First-principles data

CsCl-type cobalt monosilicide in Pm-3m, #221, ε$_{biax}$ = -1.5% in the (001) plane by PET-OMat-S (machine-learned potential) => cell volume per atom 11 A^3/atom
MoIr2Cu in I4/mmm by MACE-MPA-0 (machine-learned potential) => cell volume per atom 14 A^3/atom
Rb4KH5 in R-3m, -2% biaxial strain in the (0001) plane by LDA => strain energy E$_{s}$ 1.856 meV/atom, average in-plane stress (σ$_{xx}$ + σ$_{yy}$)/2 (tensile > 0) -0.626 GPa
AlPdRhZn in F-43m, #216 by PBEsol => ΔH$_{f}$ -0.8 eV atom⁻¹
Ga2Al2BP5 in R3m, +1.5% biaxial strain in the (10-10) plane by r²SCAN => strain energy E$_{s}$ 5.340 meV/atom, average in-plane stress (σ$_{xx}$ + σ$_{yy}$)/2 (tensile > 0) 2.997 GPa
NaRb2N in C2 by MACE-MPA-0 (machine-learned potential) (remark: doubtful) => ΔH$_{f}$ 0.4 eV atom⁻¹
H$_{6}$LaOs in R-3m, #166 by r²SCAN => cell volume per atom 10 A^3/atom
Al$_{5}$P$_{4}$Sb in R3m, #160 by r²SCAN => cell volume per atom 22 A^3/atom